Computed values

At the r2SCAN-L level, hexagonal TiAgZn (space group P-6m2) (in the unit cell of HfAgZn) shows a theoretical Eg of 0.00 eV.
According to MACE-MPA-0 (machine-learned potential), MgZn4SeTe4 (space group Imm2) (remark: without LO-TO splitting) has a highest optical phonon frequency at Γ of 251 1/cm.
According to LDA, MnHgS2 (space group Pmc21) (remark: not the ground state) has a theoretical Eg of 0.00 eV.
At the PBEsol+D3(BJ) level, AgAl3As2Te2 (space group P-4m2) shows a minimum optical phonon frequency ω_min at the Γ point (imaginary modes negative) of 28.19 1/cm.